Calculated properties

compound  symmetry  system  functional  result
V2InC  P63/mmc  -3% biaxial strain in the (0001) plane  vdW-DF  density of states within about 0.2 eV of the Fermi level 0.639 states/eV per atom
Nb3TiN4  No. 187  cell parameters taken from Nb3VN4  RPBE  density of states within about 0.2 eV of the Fermi level 0.333 states/eV per atom
AgCu4Al5  No. 12  +1.2% axial strain in the [010] direction  DFT-r2SCAN  density of states within about 0.2 eV of the Fermi level 0.198 states/eV per atom; energy relative to the unstrained cell 0.957 meV/atom; uniaxial stress, positive in tension 1.969 GPa
In3Ga2Sb5  No. 160  -  DFT-r2SCAN  density of states within about 0.2 eV of the Fermi level 0.017 states/eV per atom
AlCNi3  Pm-3m  +4.5% uniaxial strain along [110]  DFT (LDA)  density of states within about 0.2 eV of the Fermi level 0.433 states/eV per atom
δ2-MoN  -  +2.25% biaxial strain parallel to (0001)  RPBE  density of states within about 0.2 eV of the Fermi level 0.479 states/eV per atom; mean Fermi velocity 6.767 10⁵ m/s
CaTi2PAs  No. 156  under 4 GPa pressure  DFT (LDA)  density of states within about 0.2 eV of the Fermi level 1.208 states/eV per atom
Co2NiAl6  P-3m1  -  vdW-DF-cx  density of states within about 0.2 eV of the Fermi level 0.616 states/eV per atom
NaCuInS3  No. 44  -  PBE+D3(BJ)  density of states within about 0.2 eV of the Fermi level 0.421 states/eV per atom
MoReS3Se  No. 156  -1.5% biaxial strain parallel to (0001)  optB88-vdW  density of states within about 0.2 eV of the Fermi level 0.335 states/eV per atom
WMo3N4  No. 12  -  optB88-vdW  density of states within about 0.2 eV of the Fermi level 0.440 states/eV per atom
MoPtS3Se  No. 6  -  DFT-r2SCAN  density of states within about 0.2 eV of the Fermi level 0.191 states/eV per atom; largest spin moment on one atom 0.051 μB